We ran hybrid DFT (HSE06) on a Zr atom (bonded to 6 O at 2.01 to 2.15 Å; bonded to the added O; 3.7 Å into the amorphous ZrO2 from the SiO2/ZrO2 interface nearest the channel's lower face) at interstitial O (charge -2; 3.2 Å into the amorphous ZrO2 from the SiO2/ZrO2 interface nearest the channel's lower face) in a stack of ZrO2/SiO2/(001) Si heterostructure (remark: one small model of the interface; includes a wider rearrangement of the stack) and found that its q_Zr (IAO, ground state) is 1.57 e.